Computed values

- orthorhombic BiGa₄As₂Sb [Pmm2]: DFT-PBEsol density 6.011 g/cm³, mean distance to the nearest neighbour 2.538 Å, lattice constant a 4.193 Å, lattice constant b 8.398 Å, lattice constant c 5.959 Å, mean distance from the Bi site to its 4 nearest neighbours 2.682 Å
- tetragonal Zn₂RbAsSe [I4̄m2]: DFT-r2SCAN density 4.321 g/cm³, mean distance to the nearest neighbour 2.574 Å, lattice constant a 4.527 Å, lattice constant c 13.88 Å, mean distance from the Zn site to its 3 nearest neighbours 2.468 Å
- rhombohedral SnIn₃Au₂ [R3̄m], R3̄m ordered phase, 25% dissimilar pairs: DFT-r2SCAN density 9.869 g/cm³, mean distance to the nearest neighbour 2.846 Å, lattice constant a 4.659 Å, lattice constant c 46.03 Å
- cubic GeSiO₃ [Pm3̄m]: DFT-PBE density 5.249 g/cm³, mean distance to the nearest neighbour 1.955 Å, lattice constant a 3.610 Å, mean distance from the Ge site to its 12 nearest neighbours 2.553 Å